DFT results

formula & space group & system & functional & remark & shortest Rh–Rh bond length at peak stress among bonds present in the unstrained crystal [angstrom] & longest Rh–Rh bond length at peak stress (bonds as defined in the unstrained crystal) [angstrom] & shortest Al–Al bond length at peak stress among bonds present in the unstrained crystal [angstrom] & longest Al–Al bond length at peak stress (bonds as defined in the unstrained crystal) [angstrom] & shortest Rh–Al bond length at peak stress among bonds present in the unstrained crystal [angstrom] & maximum Rh–Al bond length at peak stress (bonds as defined in the unstrained crystal) [angstrom] \\
\hline
RhAl & Pm-3m & in tension along [100], other stresses relaxed & DFT (r2SCAN) & past the first instability in r2SCAN & 2.65 & 4.61 & 2.65 & 4.61 & 2.97 & 2.97 \\